Calculated properties

Formula	Symmetry	Case	Theory	Remark	Result
(110)-oriented tungsten with 10.6 × 10¹⁴ oxygen atoms/cm² added to its bare surface	-	recoil ejection of W from the surface, W kicked along the outward surface normal with 17.97 eV, bonded by 10 W-W and 3 W-O bonds, 1.16 Å beneath the topmost atom, 0.85 nm² supercell, T = 0 K, single trajectory	r2SCAN molecular dynamics	-	gain in potential energy (at 13.65 fs) 1.94 eV; gain in potential energy (at 25.17 fs) 3.12 eV; gain in potential energy (at 39.76 fs) 5.20 eV; gain in potential energy (at 52.59 fs) 5.68 eV; gain in potential energy (at 69.16 fs) 7.39 eV; gain in potential energy (at 86.98 fs) 10.09 eV
cassiterite (SnO2)	-	Ru_Sn, net spin moment: 3 μB for charge +1, 2 μB for charge 0	HISS	-	mass-weighted displacement ΔQ between the charge states (+1/0) 1.45 amu^½ Å; largest displacement of an atom between the charge states (+1/0) 0.07 Å
a-In–Ga–Zn–O with cation ratio In:Ga:Zn = 1:4:1	-	O atom (bonded to 2 Ga and 1 Zn; 3.54 Å from the defect) at interstitial H (charge -1; as a hydroxyl; nearest metals Ga at 2.4 Å, Zn at 2.5 Å, Ga at 2.8 Å, In at 2.8 Å and Zn at 3.0 Å)	r²SCAN	such values missed their lab check; a learned potential made the glass; metals trap two of the electrons, and in HSE06 such forms are almost never as stable as charge +1	quadrupole coupling C_Q of ¹⁷O 5.84 MHz; field-gradient asymmetry η 0.59
BiSbTe3	P2/m	Ru_i, ordered structure, atoms exchanged with the bulk elements	rev-vdW-DF2 with HSE06 band edges	an unsure finite-size correction; a lower state may be missing; not checked against measurements	formation energy with Fermi level in mid gap 1.59 eV; most stable charge with Fermi level in mid gap 1 e
a Si vacancy near the interface of SiO2 on the polar faces of 4H-SiC (model 3)	-	5.8 Å into the 4H-SiC from interface 1, the Si face, (0001), of 4H-SiC against SiO2, at a site bonded to 4 C	HSE	one site in one model; the defect moves or rebonds away from this site; this method missed its lab check; includes rebonding	vertical level above valence band of 4H-SiC (charge 0 to -1) 3.08 eV; relaxation energy after the vertical transition (charge 0 to -1) 0.77 eV; vertical level above valence band of 4H-SiC (charge -1 to 0) 1.10 eV; relaxation energy after the vertical transition (charge -1 to 0) 1.21 eV; mass-weighted displacement ΔQ between the charge states (0/-1) 9.5 amu^½ Å
GaN	-	F_N-Cd_Ga associate, charge 0, spin 1/2, about C1 symmetry, nucleus: N with 4 Ga at 1.93 to 1.95 Å, 1.94 Å from the atom with the most spin, the lower in isotropic coupling's size of 2 such	r2SCAN on HSE06 geometries	this charge is never the stable one; in a test radical the isotropic part was over 25% off the all-electron value	isotropic ¹⁴N hyperfine coupling a 32.7 MHz; axial ¹⁴N hyperfine coupling b (A∥ = a + 2b) 3.09 MHz
antipolar orthorhombic (Pbca) ZrO2 with Sn on 6.25% of the cation sites	-	clamped to the polar phase's (001) plane at -2% biaxial strain, in its own lowest orientation, one quasi-random Zr30Sn2O64 cell	HSE06 on r2SCAN+rVV10 geometries	not checked against measurements	computed band gap (counting any defect levels) 5.26 eV
a-In–Ga–Zn–O with cation ratio In:Ga:Zn = 2:1:3	-	Ga atom (bonded to 5 O; 3.40 Å from the defect) at an O vacancy holding one H (charge -1; as H on metal; the missing O was bonded to 2 In and 2 Zn; nearest metals Zn at 1.7 Å, In at 1.8 Å, Zn at 2.0 Å, In at 2.4 Å and In at 3.5 Å)	r²SCAN	not checked against measurements; a learned potential made the glass; it may ionize in a larger cell; metals trap two of the electrons, and in HSE06 such forms are almost never as stable as charge +1; without the cell's charged background, about 0.2 eV higher per unit of positive charge; with the core hole its sign may differ	initial-state Ga 1s binding-energy shift (relative to its element's mean in the defect-free film) 0.18 eV; initial-state Ga 1s binding-energy shift (relative to the same atom without the defect) 0.14 eV
NbN	P-6m2	Rh migration by the vacancy mechanism, on N's site, paired with a vacancy of N	optB86b-vdW on r2SCAN geometries	not checked against measurements; an upper bound; activation energies built on it missed their lab check	migration barrier (within the (001) plane) 3.20 eV; upper bound on the migration barrier (in all three dimensions) 4.20 eV; top of the highest hop in which the guest moves (above the lowest guest-vacancy pair) 0.69 eV
hydroxylated m-HfO2(001) surface at a bridging OH coverage of 7.6 nm⁻²	-	gain peak (mostly the O-H stretch of weakly hydrogen-bonded OH bonded to two Hf; the lower in wavenumber of 2 such) in the infrared difference spectrum (after less before, reacting groups only, field normal to the surface, 20 cm-1 line width) of the step O-H* + (O)2HfCl2* → (O)3HfCl* + HCl (earlier: HfCl4 binds at O-H and loses Cl as HCl, then the grafted group loses Cl as HCl to another O-H; one surface proton had also moved), lateral cell size 1.1 nm²	r2SCAN+rVV10	such values missed their lab check in r2SCAN+rVV10; the product may have lower forms	harmonic wavenumber 3650 cm-1
amorphous In-Zn-O with In:Zn = 1:2	-	Zn atom (bonded to 3 O and 1 H; to 4 O without the defect; 1.70 Å from the defect) at an O vacancy holding one H (charge -1; as H on metal; the missing O was bonded to 5 Zn; nearest metals Zn at 1.8 Å, Zn at 1.9 Å, Zn at 2.1 Å, Zn at 2.2 Å and Zn at 2.3 Å)	r²SCAN	such values missed their lab check; a learned potential made the glass; it may ionize in a larger cell; metals trap two of the electrons, and in HSE06 such forms are almost never as stable as charge +1	quadrupole coupling C_Q of ⁶⁷Zn 34.9 MHz; field-gradient asymmetry η 0.18
interstitial C atom in the vicinity of the a-Al2O3/a-InGaZn4O7 interface	-	0.1 Å into the amorphous Al2O3 from interface 2, bonded to 2 O + 1 Zn at charge +3, bonded to 1 Ga + 1 O + 1 Zn at charge 0, Fermi level at the VBM of amorphous InGaZn4O7, against graphite	r²SCAN	one site in one model; includes a wider rearrangement of the stack; not checked against measurements	formation energy (charge +1) 2.16 eV; formation energy (charge 0) 4.05 eV